Calculated properties

WSe2, sheet / DFT-PBEsol / conduction band minimum below the vacuum level: 3.47 eV
CrAlBr₆, 2D form, on the lattice of CrFeBr6 / DFT-HSE06 / conduction band minimum below the vacuum level: 4.37 eV
Ga6TeSe2S3, sheet, -0.8% uniaxial strain along a shortest lattice vector / DFT-r2SCAN (remark: doubtful) / conduction band minimum below the vacuum level: 3.88 eV
GeCrTe₃, 2D form / DFT-PBE / conduction band minimum below the vacuum level: 4.59 eV
Sn₃ZnO₄, 2D form, +4.5% biaxial strain in its plane / HSE06@PBE (remark: doubtful) / conduction band minimum below the vacuum level: 2.51 eV
Cd₂SSe, 2D form / DFT-PBE (remark: doubtful) / conduction band minimum below the vacuum level: 4.53 eV
MoSTe, 2D form / DFT-PBE (remark: doubtful) / conduction band minimum below the vacuum level: 4.85 eV
MoSSe, 2D form, +6% biaxial strain in its plane / HSE06@PBE (remark: doubtful) / conduction band minimum below the vacuum level: 4.43 eV
Pb₂NBr, 2D form / DFT-r2SCAN / conduction band minimum below the vacuum level: 4.71 eV
AgBiPCl, sheet, +2% biaxial strain in its plane / DFT-r2SCAN (remark: doubtful) / conduction band minimum below the vacuum level: 3.35 eV
Sb₂SeTe₂, 2D form, -1% uniaxial strain along a shortest lattice vector / HSE06@PBE (remark: doubtful) / conduction band minimum below the vacuum level: 4.31 eV
P₂Te₂Se, 2D form / DFT-PBE / conduction band minimum below the vacuum level: 3.04 eV
WMo3SSe7, sheet, +1% biaxial strain in its plane / HSE06@PBE (remark: doubtful) / conduction band minimum below the vacuum level: 3.73 eV
HfSSe, sheet / HSE06@PBE / conduction band minimum below the vacuum level: 4.59 eV
Sb₂S₃, 2D form, +2% uniaxial strain in its plane, at right angles to a shortest lattice vector / DFT-PBEsol / conduction band minimum below the vacuum level: 4.22 eV
W₂SeS₃, 2D form / DFT (LDA) (remark: doubtful) / conduction band minimum below the vacuum level: 3.71 eV